DFT results

r2SCAN+rVV10 gives an inhibitor layer of pinacolborane (bound by HBpin + H* → BC6H12O2* + H2) on amorphous Si₃N₄ with surface densities of 4.3 NH₂ and 4.3 NH per nm² (0.9 molecules per nm² in a 1.16 nm² surface cell) (remark: one patch of a glass that a learned potential made; the slab has a lower form) a θ_vdW of 0.33, a largest gap diameter of 8.0 angstrom and a mean thickness of the molecular layer, from the surface to each molecule's top atom of 5.3 angstrom.
r2SCAN+rVV10 gives an inhibitor layer of 2,2,6,6-tetramethyl-3,5-heptanedione (enol) (bound by Hthd → C11H19O2* + ½ H2) on W (110), bare (0.7 molecules per nm² in a 1.48 nm² surface cell) (remark: this form may be reached only by further steps) a θ_vdW of 0.37, a largest gap diameter of 7.0 angstrom and a mean thickness of the molecular layer, from the surface to each molecule's top atom of 5.3 angstrom.